DFT results

Formula, Functional, Remark, Allen-Feldman thermal conductivity at room temperature [W/mK], Thermal diffusivity D at room temperature [mm²/s]
"non-crystalline HfO₂-La₂O₃-SiO₂ (21.2 mol% La₂O₃ and 10.9 mol% SiO₂, balance HfO₂)", r²SCAN+rVV10, a learned potential made the glass; this method failed its lab check; its conductivities tend to be low, 0.745, 0.321
non-crystalline Te₆₈Si₂₁In₁₁, r²SCAN+rVV10, a learned potential made the glass; this method failed its lab check; its conductivities tend to be low, 0.112, 0.103
non-crystalline Se₆₅Ge₂₄Te₁₁, r²SCAN+rVV10, a learned potential made the glass; this method failed its lab check; its conductivities tend to be low, 0.128, 0.103
amorphous Pb26Al17Bi12Te45 oxide, r²SCAN+rVV10, a learned potential made the glass; this method failed its lab check; its conductivities tend to be low, 0.408, 0.210
non-crystalline Se₉₁Ge₉, r²SCAN+rVV10, a learned potential made the glass; this method failed its lab check; its conductivities tend to be low, 0.128, 0.101
"non-crystalline Al₂O₃-HfO₂-SrO-Y₂O₃ (28.8 mol% SrO, 26.7 mol% Al₂O₃ and 10.3 mol% Y₂O₃, balance HfO₂)", r²SCAN+rVV10, a learned potential made the glass; this method failed its lab check; its conductivities tend to be low, 0.766, 0.335
amorphous As46Ge21Se33, r²SCAN+rVV10, a learned potential made the glass; this method failed its lab check; its conductivities tend to be low, 0.157, 0.110
non-crystalline Si₀.₉₃N₀.₀₇ (ρ = 2.264 g/cm³), r²SCAN+rVV10, a learned potential made the glass; this method failed its lab check; its conductivities tend to be low, 0.769, 0.466
non-crystalline Ge₄₈Te₃₄Se₁₈, r²SCAN+rVV10, a learned potential made the glass; this method failed its lab check; its conductivities tend to be low, 0.169, 0.124
amorphous Zn80In20 oxide, r²SCAN+rVV10, a learned potential made the glass; this method failed its lab check; its conductivities tend to be low, 0.789, 0.293
non-crystalline Al₂O₃-doped TiO₂ (17 mol% Al₂O₃), r²SCAN+rVV10, a learned potential made the glass; this method failed its lab check; its conductivities tend to be low, 1.25, 0.482
non-crystalline Se₅₄S₃₁Sb₁₅, r²SCAN+rVV10, a learned potential made the glass; this method failed its lab check; its conductivities tend to be low, 0.139, 0.104
non-crystalline Ge₂₈Te₂₈Se₂₅Sb₁₉, r²SCAN+rVV10, a learned potential made the glass; this method failed its lab check; its conductivities tend to be low, 0.162, 0.124
non-crystalline S₃₆Te₃₃Ge₃₁, r²SCAN+rVV10, a learned potential made the glass; this method failed its lab check; its conductivities tend to be low, 0.144, 0.116
"non-crystalline Nb₂O₅-GeO₂ (42.5 mol% GeO₂, balance Nb₂O₅)", r²SCAN+rVV10, a learned potential made the glass; this method failed its lab check; its conductivities tend to be low, 0.648, 0.340
amorphous In78Ga17Sn5 oxide, r²SCAN+rVV10, a learned potential made the glass; this method failed its lab check; its conductivities tend to be low, 0.803, 0.320